Formula, Space group, System, Theory, Remark, Result
MnNi2 intermetallic, "P21/m, monoclinic", "uniaxial strain ∥ [100]: +3%, transverse dimensions constant", r2SCAN, "doubtful: the cells may be in different spin or electronic states, so their differences needn't come from the stated change", DOS within ~0.4 eV of E_F 1.022 states/eV per atom; spin polarization near the Fermi level -17.12 %; max. atomic spin moment m_s 3.730 Bohr magnetons
V5In intermetallic, "Cmmm, orthorhombic", -, N12, -, calculated energy band gap 0.00 eV